| formula | symmetry | case | method | work function [eV] | experimental value |
|---|---|---|---|---|---|
| IrHoSi2 | Cmcm | (1 0 1) face | r²SCAN | 4.36 | - |
| MgNiGe | Pnma | (100) surface, no spin | r²SCAN | 3.29 | - |
| Pt2Mg | Fd-3m | (2 1 1) face | r²SCAN | 4.60 | - |
| lacunar spinel Nb4GaS8 | - | (1 0 0) face | r²SCAN | 5.01 | - |
| ZrAuIn | F-43m | (210) surface | r²SCAN | 4.04 | - |
| Al2Zn4Sr3 | C2/m | (0 0 1) face | GGA-PBEsol | 2.62 | - |
| ScHf3 | Cmcm | (041) surface | r²SCAN | 3.73 | - |
| CdAu3 | Pm-3m | (2 1 1) face | r²SCAN | 4.67 | - |
| ZnMg3Li | Cmcm | (0 1 0) face | r²SCAN | 3.44 | - |
| Ga2Co3Ge | Cmmm | (1 3 1) face | r²SCAN | 4.68 | - |
| CsCl-type AlIr | - | (1 1 0) face | r²SCAN | 5.10 | - |
| TaCo2Al5 | I4/mmm | (114) surface, no spin | r²SCAN | 4.69 | - |
| Mo2C | P-31m | (11-21) face | r²SCAN | 4.67 | Mo2C (phase not stated): work function = 4.74 eV |
| Ti3Sc2Ge4 | P21/c | (1 1 -3) face | r²SCAN | 3.88 | - |
| A15 GaMo3 | - | (2 1 0) face | r²SCAN | 4.47 | - |
| SnNiEr | Pnma | (1 0 0) face, non-spin-polarized | r²SCAN | 2.73 | - |
| TaDyN2 | Pnma | (0 1 1) face | r²SCAN | 2.45 | - |
| Ga3ZnMg3 | C2/m | (2 0 -1) face | GGA-PBEsol | 3.84 | - |
| Fe5B2 | C2/c | (11-3) surface | r²SCAN | 4.38 | - |
| HfNbFe4 | F-43m | (100) surface | r²SCAN | 4.09 | - |
| Ga3Mg5K | Cmcm | (0 1 0) face | r²SCAN | 3.08 | - |
| GaTa4Si | P4/mcc | (2 1 1) face | r²SCAN | 4.45 | - |
| Zn3Au2Ca | P6/mmm | (21-31) face | r²SCAN | 3.97 | - |
| SmRh3C | Pm-3m | (110) surface | r²SCAN | 3.67 | - |